Calculated properties

crystal, symmetry, case, method, result
potassium sodium gold oxide KNa2AuO2, C2/c, -, r²SCAN, magnetic moment per atom 0.00 μ_B/atom
potassium bismuth oxide K6Bi2O, C2/c, (1 1 1)-oriented surface, r2SCAN+rVV10, surface energy 0.29 J/m^2